Simulation summary

1. bare (110) face of tungsten, MoCl5 adsorbed on a full inhibitor layer of imidazole (bound by imidazole → C3H3N2* + ½ H2; 6.1 per nm²), 1.48 nm² surface unit cell: transition-state theory on r2SCAN+rVV10 (remark: not checked against measurements; each molecule is taken to wait as the bound ion; the adsorbed precursor is ionized, so this holds only at about one per cell; with estimated vibrations) Arrhenius activation energy of molecular desorption at 400 °C 3.19 eV, log10 of the attempt frequency for molecular desorption in s⁻¹ at 400 °C 16.8, log10[k_des,mol (s⁻¹)] at 250 °C -13.9, log10[k_des,mol (s⁻¹)] at 400 °C -7.0, log10[k_des,mol (s⁻¹)] at 550 °C -2.7
2. bare (111) face of copper, tricarbonyl(trimethylenemethane)ruthenium adsorbed on a full inhibitor layer of 1-hexene (bound by BuCHCH2 → C6H11* + ½ H2; 2.7 per nm²), less one molecule per cell,, 10 Pa gas pressure, 1.48 nm² cell: transition-state theory on optB88-vdW//r2SCAN+rVV10 (remark: not checked against measurements; the inhibitors move aside, over an unknown barrier; with estimated vibrations) log10 θ_eq of the intact molecule at 250 °C, neglecting reactions -8.6
3. bare (0001) face of ruthenium, tricarbonyl(trimethylenemethane)ruthenium adsorbed on a full inhibitor layer of acetone (bound by acetone → C3H5O* + ½ H2; 4.4 per nm²), 1.57 nm² surface unit cell: r2SCAN+rVV10 (remark: it binds more strongly between the inhibitors) closest H···H contact between the adsorbed molecule and the inhibitor layer 2.17 Å, z(Ru, precursor) − z(top heavy atom, undisturbed layer) 1.7 Å, sum of the Bader net atomic charges over the adsorbed molecule -0.02 e
4. bare amorphous HfO2, reaction [C6H6N]* + Ru(tmm)(CO)3 → [C6H6N]Ru(tmm)(CO)2* + CO (Ru(tmm)(CO)3 = tricarbonyl(trimethylenemethane)ruthenium) at a full inhibitor layer of aniline (bound by aniline → C6H6N* + H*; 1.7 per nm²), 1.19 nm² cell: HSE06-D3(BJ)//r2SCAN+rVV10 (remark: not checked against measurements; an unconfirmed saddle; one patch of a glass that a learned potential made) apparent activation energy relative to the separated reactants 1.38 eV, activation barrier from the adsorbed state 2.28 eV
5. amorphous Si3N4 with 4.3 NH2 and 4.3 NH per nm², carrying the product of N-H* + MoO2(acac)2 → N-MoO2(acac)* + Hacac, reaction MoO2(acac)* + H2 → MoHO(OH)(acac)*, 2.33 nm² cell: ωB97M-V//r2SCAN+rVV10 (remark: not checked against measurements; its edge-sharing tetrahedra may be unusually reactive; one patch of a glass that a learned potential made; the precursor's own reaction is doubtful; the reference surface relaxed to a lower form; the slab has a lower form) activation barrier from the adsorbed state 1.66 eV, apparent activation energy relative to the separated reactants 1.58 eV, reaction energy before product desorption, relative to the separated reactants 0.41 eV
6. OH-terminated disordered RuO2 layer on Ru(0001) at 3.8 OH/nm², modelling native ruthenium oxide, reaction MoCl5 → MoCl4* + Cl* at a full inhibitor layer of aniline (bound by aniline + OH* → C6H6N* + H2O; 3.8 per nm²), less one molecule per cell,, 1.57 nm² surface unit cell: r2SCAN+rVV10 (remark: not checked against measurements; one patch of a glass that a learned potential made) reaction energy before product desorption, relative to the separated reactants -2.81 eV
7. amorphous SiO2 with 4.1 OH per nm², reaction O-[C3H9Si]* + LaCp3 → O-La(C5H5)2* + [C3H9Si]C5H5 (LaCp3 = tris(cyclopentadienyl)lanthanum) at a full inhibitor layer of (dimethylamino)trimethylsilane (bound by SiMe3(NMe2) + H* → SiC3H9* + C2H7N; 2.8 per nm²), less one molecule per cell,, 1.45 nm² cell, gas at 10 Pa: transition-state theory on ωB97M-V//r2SCAN+rVV10 (remark: not checked against measurements; one patch of a glass that a learned potential made; the slab has a lower form; with estimated vibrations) log10 of the rate constant from the adsorbed state in s⁻¹ at 250 °C -18.4
8. bare (110) face of molybdenum, (cyclopentadienyl)indium adsorbed on a full inhibitor layer of butanethiol (bound by BuSH → C4H9S* + ½ H2; 5.9 per nm²), less one molecule per cell,, 1.54 nm² surface unit cell: r2SCAN+rVV10 closest H···H contact between the adsorbed molecule and the inhibitor layer 2.32 Å, z(In, precursor) − z(top heavy atom, undisturbed layer) 4.5 Å, sum of the Bader net atomic charges over the adsorbed molecule 0.01 e